Computed values

At the rev-vdW-DF2//r2SCAN+rVV10 level, SiH3(NiPr2) adsorbed on hydroxylated wurtzite ZnO(0001), with 5.6 bridging OH per nm² (coverage 0.92 per nm², intact) (remark: not checked against measurements; the slab has an unscreened polarization field; at best metastable, as a reacted form is lower in r2SCAN+rVV10; a bond of the surface opens) shows an adsorption energy E$_{ads}$ (negative = exothermic) of -1.30 eV.

At the ωB97X-D3(BJ) level, the product complex of the gas-phase ligand exchange Pt(CH3)2(cod) + AlI3 → Pt(CH3)(cod)I + Al(CH3)I2 (singlet; cod: 1,5-cyclooctadiene) shows a Pt–C separation for the bond that undergoes scission in the reaction of 5.19 Å, a platinum-carbon bond order from Mayer analysis for the bond that the reaction breaks of 0.00, an Al–I separation for the bond that undergoes scission in the reaction of 2.58 Å, an aluminum-iodine bond order from Mayer analysis for the bond that the reaction breaks of 0.76, a Pt-I internuclear distance for the bond formed in going from reactants to products of 2.77 Å and a bond order (Mayer) of the Pt–I bond formed on going from reactants to products of 0.47.

At the r2SCAN+rVV10 level, the band of the symmetric N-C stretch of CH3 bonded to N (2 modes per cell) at the reacting site after the step N-H* + HfCp(NMe2)3 → N-Hf(C5H5)(NMe2)2* + HNMe2 on (0001) face of beta-Si$_3$N$_4$ carrying 6.0 NH$_2$ sites and 6.0 NH sites per nm² (1.5 nm² supercell) (remark: such values missed their lab check in r2SCAN+rVV10; the product may have lower forms) shows a position of the band's lowest-lying mode in the harmonic approximation of 962 1/cm and an ω$_{harm}$ (highest mode of the band) of 977 1/cm.

At the TASK on r2SCAN geometries level, F-substituted GaN (P63mc, N-site dopant fraction 6.25%, dopant concentration 2.7×10²¹ cm⁻³) (periodic charge-neutral dopants, lattice of the undoped crystal from r2SCAN, site point group m, no spin-orbit coupling) (remark: not checked against measurements) shows a calculated host bandgap before doping of 2.987 eV.

At the rev-vdW-DF2 with HSE06 band edges level, the fluorine interstitial (F$_{\mathrm{i}}$) in antimonselite (Sb$_2$Se$_3$) (Δμ$_i$ = 0 for all elements, relative to the elemental phases) (remark: a lower state may be missing; not checked against measurements) shows an E$_{form}$ (E$_F$ at midgap) of -2.60 eV and a favoured charge state with the Fermi energy at the middle of the band gap of -1 e.

At the r2SCAN meta-GGA level, H$_{\mathrm{i}}$ migration in Ti$_3$SiC$_2$ [P6$_3$/mmc, #194] (at the highest-energy saddle point for 3D diffusion, H coordinated by 1 C) shows a QTAIM atomic charge q(H) of -0.22 e and a volume of the H atom's Bader basin of 2.7 Å3.

According to DD-RSH-CAM, Sb on Se's site in Ge4SeS3 [P-1] (an ordered alloy) (remark: this charge state isn't settled) has a nearest-neighbour distance d$_{NN}$ of Sb (neighbour: Ge), charge +3 of 2.71 Å, a Δr(Sb) from the lattice site, q = +3 of 1.77 Å, a nearest-neighbour distance d$_{NN}$ of Sb (neighbour: S), charge +2 of 2.55 Å and a Δr(Sb) from the lattice site, q = +2 of 0.80 Å.

According to PBEsol ΔSCF on r2SCAN+rVV10 geometries, a surface Ge atom (bonded to 3 Ge, and to W of the adsorbate; 0.4 Å below the adsorbate-free surface's top heavy atom; one of 2 alike) beside the adsorbed product of the step WF5* → WF4* + F* (earlier: WF6 dissociates at its bond to F) on adsorbate-free Ge(100) with buckled Ge-Ge dimers in a p(2×2) arrangement (areal coverage of 0.78 per square nanometer) (remark: its lab check passed, but had no case like this; a 3p hole stands in for the 3d one; the product may have lower forms; less sure, as electrons probably drifted into a level that the hole pulls down) has a BE(Ge 3d5/2) relative to E$_{vac}$ of the surface prior to adsorption (single-line experimental calibration) of 33.59 eV and a Ge 3d5/2 chemical shift referenced to the substrate's own Ge 3d5/2 line of -0.23 eV.

At the HSE06 on r2SCAN geometries level, an O atom (bonded to 3 In and 1 Zn; 3.56 Å from the defect) at interstitial H (charge -1; as a hydroxyl; nearest metals Zn at 2.5 Å, In at 2.6 Å, In at 2.6 Å, Ga at 2.6 Å and In at 2.9 Å) in amorphous In-Ga-Zn oxide (In:Ga:Zn = 3:1:1) (remark: such values missed their lab check; a learned potential made the glass; metals trap two of the electrons, and in HSE06 such forms are almost never as stable as charge +1; includes a lasting rearrangement of the glass) shows a ¹⁷O quadrupolar coupling constant C_Q of 1.96 MHz.

According to r2SCAN+rVV10//rev-vdW-DF2, the elementary step NbCl$_5$* → NbCl$_4$* + Cl* on the Si-terminated (10$\bar{1}$2) surface of NbSi$_2$ at a preadsorbed Si coverage of 13.7 nm⁻² (1.53 nm² surface supercell) (remark: the same calculation in rev-vdW-DF2 missed its lab check on clean surfaces' barriers; the layer has a lower arrangement that the search missed; the surface itself rearranges) has an apparent activation energy relative to the gas-phase reactant of -1.45 eV and a change in apparent activation energy relative to the clean surface, both measured from the gas phase of 1.12 eV.

According to ωB97M-V/SMD//B3LYP-D4 with 12 explicit outer waters, the aqueous species Ru(C$_2$O$_4$)$_3$³⁻ (octahedral, doublet, ligand bound by 6 carboxyl O; ligand, in any protonation state: oxalate) has a total intrinsic atomic orbital (IAO) charge on the outer waters of -0.57 e.

At the rev-vdW-DF2 level, the band of the up-and-down vibration of H bonded to three Ru (one mode per cell) at the reacting site before the step C5H5* + H* → CpH (earlier: CpH dissociates at a bond to H) on uncovered (0001) face of ruthenium (1.0 nm² supercell) (remark: not checked against measurements) shows a per-cell infrared absorption intensity for light polarized normal to the surface of 0.0 km/mol.